DFT results

We ran r²SCAN on the (001) surface plane of PbZrO4 (I41/a) and found that its surface energy σ is 1.0 J/m^2.
We ran r2SCAN+rVV10 on a neutral O vacancy in Pb2SnO4 (P42/mbc) (O-rich) and found that its defect formation enthalpy ΔHf is 4.0 eV.